Formula	Symmetry	System	Functional	Remark	Result
N1 Ta1	P-6m2	W in solid solution, rich limits from the elemental reference phases or the onset of spontaneous vacancy formation, neglecting secondary compound phases	optB86b-vdW on r²SCAN geometries	not checked against measurements	activation energy for interstitial diffusion at equilibrium under Ta-rich conditions, referenced to the most stable site 14.29 eV; activation energy for interstitial diffusion at equilibrium under N-rich conditions, referenced to the most stable site 16.96 eV
Zr	P63/mmc	Cu in solid solution	PBEsol on r²SCAN geometries	the same calculation in r2SCAN missed its lab check; this route is in doubt	equilibrium activation energy for diffusion by the interstitial mechanism, relative to its most stable site 1.33 eV